With mTASK, we obtain for rhombohedral Li2Lu2Pd2SnSi in R3m, no. 160 a hole mass (harmonic mean over directions) of 0.180 m_e.
With TASK, we obtain for monoclinic YLuH2O2S2 in Pm, no. 6 a hole mass (harmonic mean over directions) of 1.047 m_e and a median energy of the optical transitions of 8.565 eV.
With rev-vdW-DF2, we obtain for Ge4SSe3 in Pm (+1% uniaxial strain along [010]) a hole mass (harmonic mean over directions) of 0.513 m_e, an energy relative to the unstrained cell of 0.336 meV/atom and a uniaxial stress, positive in tension of 0.498 GPa.
With WC, we obtain for tetragonal Mg2CdHgTe4 in I-4, no. 82 (+3% biaxial strain in the (001) plane, other dimensions held) a hole mass (harmonic mean over directions) of 0.245 m_e.
With DFT (PBEsol), we obtain for orthorhombic AgH2OCl in Pmma, no. 51 (+2% biaxial strain in the (001) plane) (remark: doubtful) a hole mass (harmonic mean over directions) of 0.947 m_e.
With DFT (PBEsol), we obtain for monoclinic Pb4SSeTe2 in C2, no. 5 (remark: doubtful: the gap is so narrow that the bands may be inverted) a hole mass (harmonic mean over directions) of 0.096 m_e.
Calculations on SnPtS2Se2 in Pm (on the lattice of TiPtS2Se2) with rev-vdW-DF2 yield a hole mass (harmonic mean over directions) of 0.454 m_e.
With DFT (r2SCAN), we obtain for GdTaS4 in C2/c a hole mass (harmonic mean over directions) of 0.417 m_e and a largest spin moment on one atom of 6.770 μB.
With DFT (PBEsol), we obtain for monoclinic Rb6GaBAs4 in C2, no. 5 (on the lattice of Cs6GaBAs4) a hole mass (harmonic mean over directions) of 1.757 m_e.
Calculations on ZnO in P3m1 (+1.2% biaxial strain in the (0001) plane) with DFT (r2SCAN) yield a hole mass (harmonic mean over directions) of 0.577 m_e, a median energy of the optical transitions of 7.850 eV, an energy relative to the unstrained cell of 2.496 meV/atom and a mean in-plane stress, positive in tension of 2.943 GPa. In experiments on unstrained ZnO (wurtzite, P63mc), the hole mass is 0.59 m_e (single value).
With LMBJ, we obtain for AgHgSI in Pmma (+1.6% biaxial strain in the (001) plane) (remark: doubtful) a hole mass (harmonic mean over directions) of 1.507 m_e.
Calculations on monoclinic SbSc3Se6 in P2_1/m, no. 11 with rev-vdW-DF2 yield a hole mass (harmonic mean over directions) of 0.609 m_e.